Task: estimate the r2SCAN+rVV10 result for one Nb adatom on free-standing graphene with a H-saturated four-atom hole (one C and its three neighbours removed), one H per each of 6 edge atoms (at the highest point of the minimum-energy path through the sheet).
Answer: perpendicular distance from the mid-plane of the sheet 0.28 Å, net atomic charge of Nb from Bader analysis 1.14 e, m_Hirshfeld(Nb) 2.55 Bohr magnetons, total magnetic moment 3 Bohr magnetons, minimum Nb–H separation 2.14 Å and minimum Nb–C separation 2.27 Å